DFT results

IrPtSi (space group Pnma, No. 62), (010) surface plane by r2SCAN meta-GGA -> specific surface energy 2.20 J/m²
BaCu6La2 (space group P6/mmm, No. 191), (10-13) surface plane by r2SCAN meta-GGA -> specific surface energy 0.84 J/m²
Se2TlZr (space group P-3m1, No. 164), (0001) surface plane by r2SCAN+rVV10 -> specific surface energy 0.39 J/m²
Cl6Li2Ti (space group P-31m, No. 162), (10-11) surface plane by r2SCAN+rVV10 -> specific surface energy 0.22 J/m²
BeAl2O4 (beryllium aluminate) (space group P-3m1, No. 164), (11-21) surface plane by r2SCAN meta-GGA -> specific surface energy 2.01 J/m²
BSc3Sn (space group Pm-3m, No. 221), (310) surface plane by r2SCAN+rVV10 -> specific surface energy 1.88 J/m²
AsGe7PbPd (space group P3m1, No. 156), (0001) surface plane by r2SCAN+rVV10 -> specific surface energy 0.25 J/m²
CrB-type vanadium monoboride, (131) surface plane by r2SCAN+rVV10 -> specific surface energy 4.25 J/m²
L21 Au2InLa, (110) surface plane by DFT (PBE) -> specific surface energy 0.76 J/m²
B2BePt2 (space group I4/mmm, No. 139), (105) surface plane by DFT (PBE) -> specific surface energy 0.97 J/m²
BaCuAs (space group P63/mmc), (10-11) surface by r2SCAN meta-GGA -> specific surface energy 0.69 J/m²
BiLa2O2 (space group I4/mmm, No. 139), (105) surface plane by r2SCAN+rVV10 -> specific surface energy 1.05 J/m²
CaBe2Ge2-type As2BaPt2, (102) surface plane by r2SCAN meta-GGA -> specific surface energy 0.55 J/m²
hardystonite (Ca2O7Si2Zn), (211) surface plane by r2SCAN meta-GGA -> specific surface energy 1.18 J/m²
As4CuMg3Zn2 (space group Pm, No. 6), (11-1) surface plane by r2SCAN meta-GGA -> specific surface energy 0.52 J/m²
Ca4LaO5 (space group I4/mmm, No. 139), (001) surface plane by r2SCAN meta-GGA -> specific surface energy 0.60 J/m²
C4CoSc3 (space group Immm, No. 71), (101) surface plane, without spin polarization by r2SCAN meta-GGA -> specific surface energy 2.27 J/m²
CsCl-type CaPd (space group Pm-3m, No. 221), (111) surface plane by DFT (PBE) -> specific surface energy 0.81 J/m²
Pt7Ag (space group Fm-3m), (111) surface by DFT (PBE) -> specific surface energy 1.39 J/m²
P2Pt3 (space group P6/mmm, No. 191), (11-21) surface plane by r2SCAN meta-GGA -> specific surface energy 0.18 J/m²
NaP3W2 (space group P6_3/mmc, No. 194), (0001) surface plane by DFT (PBE) -> specific surface energy 0.68 J/m²
Co3Ni6S8 (space group R-3m, No. 166), (10-11) surface plane, without spin polarization by DFT (PBE) -> specific surface energy 0.63 J/m²
Ga5Yb (space group I4/mmm, No. 139), (101) surface plane by r2SCAN+rVV10 -> specific surface energy 0.88 J/m²
DyLaSi (space group Pnma, No. 62), (101) surface plane by r2SCAN meta-GGA -> specific surface energy 0.98 J/m²